Calculated properties

| compound | space group | system | functional | remark | result |
|---|---|---|---|---|---|
| strontium copper germanide (SrCuGe₂) | R3̄m | - | MACE-MPA-0 (machine-learned potential) | - | bulk modulus 55 GPa |
| beryllium gallium aluminum selenide (BeGaAlSe₄) | I4̄ | +0.8% biaxial strain in the (001) plane | PET-OMAD-S (machine-learned potential) | - | lowest optical phonon frequency at Γ (imaginary shown as negative) 89.10 cm-1 |
| Ni4N | Pm-3m | -2.4% biaxial strain in the (001) plane, other dimensions held | PET-OMat-S (machine-learned potential) | - | strain-induced change in total energy 18.82 meV atom⁻¹; mean biaxial stress (tension positive) -13.04 GPa |
| CsNa2YCl6 | R3 | - | r2SCAN+D3(BJ)-ATM | without LO-TO splitting | maximum zone-center phonon frequency (no LO-TO splitting) 271 cm-1 |
| intermetallic V₆Mo₃Al₂Zn | Immm | - | r2SCAN | - | lowest optical phonon frequency at Γ (imaginary shown as negative) 87.04 cm-1 |
| BeCdPb2P4 | I-4 | - | PET-OMAD-S (machine-learned potential) | - | formation energy from the elements 0.09 eV/atom |
| intermetallic Ta₃Rh₅ | Cmmm | -0.8% biaxial strain in the (001) plane | MACE-MPA-0 (machine-learned potential) | - | volume per atom 15.4 Å3/atom |
| magnesium vanadium oxide (MgV₂O₅) | Cmcm | - | r2SCAN+rVV10 | - | net magnetic moment μ 0.25 μB/atom |
| NbTiPd2Cu2Al2 | P-4m2 | - | PBEsol | without LO-TO splitting | maximum zone-center phonon frequency (no LO-TO splitting) 305 cm-1 |
| intermetallic Nb₂MoZn | P4/mmm | - | PET-OMat-S (machine-learned potential) | - | volume per atom 16.7 Å3/atom |
| ZrZn2Si | P4/mmm | on the lattice of TiZn2Si | r2SCAN+D3(BJ)-ATM | - | (ρλ)_ab 12.19 10⁻¹⁶ Ω m²; ρ0λ along c 17.94 10⁻¹⁶ Ω m² |
| ScGaN2 | Pmmn | - | PET-OMAD-S (machine-learned potential) | - | formation energy from the elements -1.11 eV/atom |
| Sr6ZrSe8 | Fm-3m | - | HSE06 | - | calculated VBM–CBM gap 2.78 eV |
| scandium aluminate | P2₁/m | +1.5% biaxial strain in the (100) plane | r2SCAN | - | calculated direct gap Eg,dir 5.556 eV |
| AgSO4 | P-1 | +3% biaxial strain in the (010) plane | WC | - | density of states within about 0.4 eV of the Fermi energy 0.325 states/eV per atom; strain-induced change in total energy 2.753 meV atom⁻¹; mean biaxial stress (tension positive) 1.104 GPa |
| Hg2Zn6S5Se3 | P3m1 | - | HSE06 | - | electron band mass 0.16 m₀ |